First-principles data

r²SCAN+rVV10 with HSE06 band edges gives the La_Cu defect in Cu1 La3 Se7 Sn1 (space group P6₃, no. 173) (at the defect's most favorable μ limit) (remark: further charges may be stable) a formation energy (EF = Eg/2) of 2.44 eV.
r²SCAN+rVV10 with HSE06 band edges predicts that the As_Se defect in Al2 Bi1 Se4 (space group P4/nnc, no. 126) (at the defect's most favorable μ limit) (remark: further charges may be stable) has a formation energy (EF = Eg/2) of 0.69 eV.